Computed values

## ordered Cd0.75Hg0.25Te (space group Pmm2), Al replacing Cd (site 2 of 2), 1 in every 12 substituted
r2SCAN results
calculated widest band gap in the vicinity of the Fermi level: 0.684 eV
calculated energy gap between occupied and unoccupied states: 0.000 eV
measured: Cd0.75Hg0.25Te (alloy, F-43m): optical gap 1.15 eV (film, electrodeposited as x = 0.72, annealed at 300 C with Hg loss, optical absorption)

## Mn3Nb6O11 (space group P-3m1)
GW (G0W0@r2SCAN) results
remark: not the ground state
calculated widest band gap in the vicinity of the Fermi level: 0.980 eV
calculated energy gap between occupied and unoccupied states: 0.980 eV